DFT results

According to PET-OMat-S (machine-learned potential), a sheet of In2Ga4Se3Te2S (remark: doubtful: the cell and its end members may not have kept one structure) has an enthalpy of mixing from the two-dimensional end members In6Se3Te2S and Ga6Se3Te2S of the same structure type of 6.882 meV/atom.